First-principles data

## amorphous indium gallium zinc oxide with an atomic ratio of In:Ga:Zn = 1:1:2, O atom (bonded to 4 Zn; 3.44 Å from the defect) at interstitial H (charge -1; as H on metal; nearest metals Zn at 1.6 Å, Zn at 1.9 Å, Zn at 2.6 Å, Ga at 2.8 Å and Zn at 3.2 Å)
r2SCAN results
remark: not checked against measurements; a learned potential made the glass; usually not the lowest form at this charge; without the cell's charged background, about 0.2 eV higher per unit of positive charge; with the core hole its sign may differ
ΔE_B(O 1s, initial state) with respect to the pristine-film O average: 0.23 eV
O 1s BE shift (initial state only, same atom, defective minus pristine): -0.03 eV